{"compound": "Ge5Si11", "space_group": "P3m1", "method": "r2SCAN", "lattice parameter a [Å]": 3.878, "c-axis lattice parameter [Å]": 25.64}
{"compound": "triclinic V2AlTiC4", "space_group": "P-1, #2", "method": "r2SCAN", "lattice parameter a [Å]": 2.961, "unit cell dimension b [Å]": 5.123, "c-axis lattice parameter [Å]": 5.194}
{"compound": "cubic HgTe", "space_group": "F-43m, #216", "measured": "a = 6.462 Å (zincblende, 300 K)", "method": "r2SCAN", "lattice parameter a [Å]": 6.576}
{"compound": "tetragonal Zn4VTi", "space_group": "P4/mmm, #123", "method": "PBEsol", "lattice parameter a [Å]": 2.717, "c-axis lattice parameter [Å]": 11.21, "theoretical density [g/cm3]": 7.229, "mean nearest-neighbor separation [Å]": 2.656, "shortest interatomic distance [Å]": 2.641}
{"compound": "monoclinic RhNb", "space_group": "P2/m, #10", "method": "r2SCAN", "lattice parameter a [Å]": 4.868, "unit cell dimension b [Å]": 2.837, "c-axis lattice parameter [Å]": 7.021}
{"compound": "triclinic Sn3Cd2MgO6", "space_group": "P1, #1", "method": "r²SCAN+D3(BJ)", "lattice parameter a [Å]": 5.460, "unit cell dimension b [Å]": 5.476, "c-axis lattice parameter [Å]": 7.746}
{"compound": "tetragonal ZnRb2GeSe4", "space_group": "I-42m, #121", "method": "r2SCAN", "lattice parameter a [Å]": 8.294, "c-axis lattice parameter [Å]": 6.623}
{"compound": "D019 Ir3W", "system": "Ir-site Pt, 1/18 substitution", "method": "r2SCAN", "lattice parameter a [Å]": 5.512, "c-axis lattice parameter [Å]": 4.406, "average distance from the dopant site to its 12 nearest neighbors [Å]": 2.751, "volumetric strain based on volume per atom [%]": 0.304}
{"compound": "monoclinic Pb4MgSe5", "space_group": "C2/m, #12", "system": "Pb-site Li (site 1 of 2), 1/12 substitution", "method": "r2SCAN", "lattice parameter a [Å]": 7.323, "unit cell dimension b [Å]": 4.213, "c-axis lattice parameter [Å]": 17.63, "average distance from the dopant site to its 6 nearest neighbors [Å]": 2.930, "volumetric strain based on volume per atom [%]": -2.697}
{"compound": "tetragonal Ca2Cs2PAs", "space_group": "P4mm, #99", "method": "r2SCAN", "lattice parameter a [Å]": 5.132, "c-axis lattice parameter [Å]": 8.200}
{"compound": "orthorhombic RbH2SeI", "space_group": "Pmma, #51", "method": "r2SCAN", "lattice parameter a [Å]": 10.14, "unit cell dimension b [Å]": 5.326}
{"compound": "perovskite SrHfS3", "space_group": "Pnma", "system": "Sc substituting for Sr, 1 in 8", "method": "r2SCAN", "lattice parameter a [Å]": 7.068, "unit cell dimension b [Å]": 9.681, "c-axis lattice parameter [Å]": 6.671, "average distance from the dopant site to its 8 nearest neighbors [Å]": 2.916, "volumetric strain based on volume per atom [%]": -2.007}